Simulation summary

Crystal  Symmetry  Case  Theory  Volumetric strain [%]
Cu<sub>5</sub>Co<sub>3</sub>  No. 187  pressurized to 12 GPa  DFT (PBE)  -7.231